{"compound": "lone W adatom on the In-alloyed Cu(111) surface, with In in 25% of top-layer sites", "method": "RPBE", "remark": "not checked against measurements; the adatom is metastable, as it's lower once it enters or rearranges the surface; functionals disagree on its spin; the added element's arrangement is assumed", "hopping barrier along the easiest diffusion direction [eV]": 0.594, "barrier for replacement of a surface-layer atom by the adatom (exchange process) [eV]": 0.630}
{"compound": "one W adatom on the Ru(0001) surface biaxially compressed by 3%", "method": "r²SCAN+rVV10", "remark": "not checked against measurements", "hopping barrier along the easiest diffusion direction [eV]": 0.634}
{"compound": "one Ru adatom on the Mo(110) surface biaxially compressed by 1.5%", "method": "r²SCAN+rVV10", "remark": "not checked against measurements", "hopping barrier along the easiest diffusion direction [eV]": 0.740}